First-principles data

Within PET-MAD-S 1.6 (machine-learned potential), the neutral Ru vacancy in RuRh₂ (#164) (27-atom host supercell, Ru-rich regime) is found to have a formation energy of 2.1 eV. Within PBEsol, the neutral Si vacancy (site 5 of 5) in Ge₈Si₅C₃ (#8) (48-atom host supercell, chemical potentials taken from the elemental phases) is found to have a formation energy of 2.4 eV. The neutral Te vacancy (site 3 of 7) in W₂Mo₂STe₇ (#156) (36-atom host supercell, chemical potentials taken from the elemental phases) was studied in HSE06 (remark: doubtful: it includes the strain energy of another functional's geometry), where its formation energy equals 2.8 eV. Within HSE06, the neutral N self-interstitial in Sr₃VN₃ (#63) (28-atom host supercell, chemical potentials taken from the elemental phases) is found to have a formation energy of -0.2 eV. Within rev-vdW-DF2, the neutral Hf vacancy (site 1 of 2) in Hf₂SnS₄Se₂ (#8) (27-atom host supercell, chemical potentials taken from the elemental phases) is found to have a formation energy of 7.2 eV. Within GAM, a neutral Ga-on-In antisite defect in InGa₂AlP₄ (#82) (40-atom host supercell, chemical potentials taken from the elemental phases) (remark: doubtful: it includes the strain energy of another functional's geometry) is found to have a formation energy of -0.7 eV. The neutral Ag vacancy in La₅Ag₂Zn (#140) (32-atom host supercell, chemical potentials taken from the elemental phases) was studied in MACE-MPA-0 (machine-learned potential), where its formation energy equals 0.8 eV. A neutral Te-on-Sn antisite defect (next to 1 Se and 5 Te) in Sn₂Ge₅Se₃Te₄ (#1) (28-atom host supercell, chemical potentials taken from the elemental phases) was studied in PET-OMAD-S (machine-learned potential), where its formation energy equals 0.9 eV. Within BEEF-vdW, the neutral Pd vacancy (site 3 of 5) in Pd₁₂Ag₃Cu (#123) (32-atom host supercell, chemical potentials taken from the elemental phases) (remark: doubtful: it includes the strain energy of another functional's geometry) is found to have a formation energy of 0.9 eV. Within PET-OMAD-S (machine-learned potential), a neutral Cu interstitial in Bi2Sb4SeTe8 (P3m1) (45-atom cell, from the pure elements) (remark: doubtful: it includes the strain energy of another functional's geometry) is found to have a formation energy of 0.5 eV. Within SOGGA, the neutral Pd vacancy (site 3 of 5) in ZrPd₁₂Bi₃ (#123) (32-atom host supercell, chemical potentials taken from the elemental phases) (remark: doubtful: it includes the strain energy of another functional's geometry) is found to have a formation energy of 1.2 eV. The neutral Co vacancy in CoPt₆Ni₅ (#123) (48-atom host supercell, chemical potentials taken from the elemental phases) was studied in MACE-MPA-0 (machine-learned potential), where its formation energy equals 1.1 eV.